Simulation summary

With r²SCAN, we obtain for Ni substituting for W at the Σ7 (321)[-111] symmetric tilt grain boundary in bcc W (one Ni atom per 0.38 nm² of GB area, tension normal to the GB at 0 K, lateral lattice parameters fixed, 60-site bicrystal, minimum width 5.5 Å, GB spacing 13 Å, strain relative to the length of the clean bicrystal) a distance between the Ni-W neighbours that the load stretches most (at the highest stress) of 3.67 Å, a radius of the largest void, to the nearest nucleus (at the highest stress) of 2.3 Å and a largest lateral slip between neighbouring atoms (at the highest stress) of 0.9 Å.